Formula; System; Theory; Remark; log10 of the net rate per site in s⁻¹ at 150 °C, ignoring competing reactions; log10 of the net rate per site in s⁻¹ at 250 °C, ignoring competing reactions; log10 of the net rate per site in s⁻¹ at 350 °C, ignoring competing reactions; log10 of the net rate per site in s⁻¹ at 450 °C, ignoring competing reactions
methylated amorphous SiO2 (a model of SiOCH), with 2.8 Si-CH3 and 1.4 OH per nm²; reaction O-H* + SiH(NMe2)3 → O-SiH(NMe2)2* + HNMe2 (SiH(NMe2)3 = tris(dimethylamino)silane), 1.45 nm² cell, gas at 10 Pa; transition-state theory on optB88-vdW//r2SCAN+rVV10; "r2SCAN+rVV10 missed its lab check on sticking probabilities; a higher saddle may lie on the way; one patch of a glass that a learned potential made; the slab may have a lower form"; 2.4; 1.3; 0.6; 0.1
amorphous Si3N4 with surface densities of 4.3 NH2 and 4.3 NH per nm²; reaction N-H* + Ru(C6H6)(chd) → N-Ru(chd)(C6H6·H)* (Ru(C6H6)(chd) = (benzene)(1,3-cyclohexadiene)ruthenium), 10 Pa gas pressure, 1.16 nm² cell; transition-state theory on ωB97M-V//r2SCAN+rVV10; "r2SCAN+rVV10 missed its lab check on sticking probabilities; a lower path may exist; its edge-sharing tetrahedra may be unusually reactive; one patch of a glass that a learned potential made; the product can fall back, so it assumes a further step that takes 1 s; the slab has a lower form; with estimated vibrations"; -26.1; -24.1; -22.7; -21.6